Simulation summary

Task: estimate the r2SCAN+rVV10 result for the band of the Si-O stretch of OH bonded to Si (mixed with the bend of OH bonded to Si; motion of the slab's own bonds; the lower in wavenumber of 2 such; 2 modes per cell) at the reacting site before the step O-SiMe3* + SiH2Cl2 → O-SiH2Cl* + SiMe3Cl (earlier: SiMe3(NMe2) binds at O-H and loses NMe2 as HNMe2) on hydroxylated (101) face of α-cristobalite SiO2 with 4.9 OH nm⁻² present as single silanols (cell area 1.6 nm²) (remark: such values missed their lab check in r2SCAN+rVV10).
Answer: intensity-weighted harmonic frequency ΣI_iω_i/ΣI_i 902 1/cm and harmonic wavenumber after deuteration (H → D) 852 1/cm